DFT results

Q: What does GGA-PBEsol give for stannite Cu2ZnGeS4 [I-42m, No. 121] (uniaxial [001] strain of +2.4%, laterally clamped)?
A: The lowest ω_opt(Γ) (< 0 if imaginary) is 82.74 1/cm.

Task: estimate the r2SCAN+D3(BJ) result for cubic YOH [F-43m, No. 216].
Answer: E_f -2.55 eV/atom

Q: What does GGA-PBEsol give for MgGe5 [P-62m]?
A: The E_f is 0.14 eV/atom.

Q: What does CHGNet 0.3.0+D3(BJ) (machine-learned potential) give for Cd2SeTe [R3m, No. 160] (-1% [0001] uniaxial strain)?
A: The E_strain is 0.137 meV per atom and the σ (uniaxial, tension positive) is -0.086 GPa.